Computed values

Q: What does r²SCAN+SOC give for a substitutional Se impurity at the S site in a sheet of CoTeS (1 out of 12) (remark: doubtful)?
A: The vacuum work function is 4.58 eV.

Task: estimate the GGA-PBEsol result for the (11-20) surface plane of iridium platinum telluride IrPtTe6 (R-3, rhombohedral) (film 13.1 angstroms in thickness).
Answer: vacuum work function 4.57 eV

Task: estimate the GGA-PBEsol result for the (110) surface plane of Ca-Pt-Ga compound Ca3Pt4Ga2 (C2/m, monoclinic) (film 7.8 angstroms in thickness).
Answer: vacuum work function 3.43 eV

Task: estimate the optB88-vdW result for the (11-20) surface plane of Sr-Pt-Al compound Sr2PtAl (R3m, rhombohedral) (film 10.8 angstroms in thickness).
Answer: vacuum work function 3.01 eV

Task: estimate the r²SCAN result for the (110) surface plane of Nb-Ru-In compound Nb2Ru3In (P4/mmm, tetragonal) (film 4.5 angstroms in thickness).
Answer: vacuum work function 4.55 eV

Q: What does r²SCAN give for the (100) surface plane of Rh-In-Sn compound Rh2In2Sn (P4/mbm, tetragonal) (film 10.6 angstroms in thickness)?
A: The vacuum work function is 4.46 eV.

Q: What does MS-B86bl give for the (010) surface plane of cobalt nickel telluride CoNi2Te2 (Ibam, orthorhombic) (film 10.4 angstroms in thickness)?
A: The vacuum work function is 4.24 eV.

Task: estimate the GGA-PBEsol result for the (001) surface plane of niobium aluminum carbide Nb3Al2C (P4132, cubic) (film 8.8 angstroms in thickness).
Answer: vacuum work function 4.02 eV

Q: What does HSE give for the (100) surface of Au3Ge2 (P-1) (14.7 Å film)?
A: The vacuum work function is 4.73 eV.

Q: What does AM05 give for the (010) surface of PtSeTe (P21/m) (7.8 Å film)?
A: The vacuum work function is 5.00 eV.

Q: What does HSE give for the (100) surface of Sr2Cu3O5 (Cmmm) (5.8 Å film)?
A: The vacuum work function is 3.94 eV.

Q: What does r²SCAN give for the (100) surface plane of Ba-Pt-Ga compound BaPtGa3 (I4mm, tetragonal) (film 13.4 angstroms in thickness)?
A: The vacuum work function is 3.47 eV.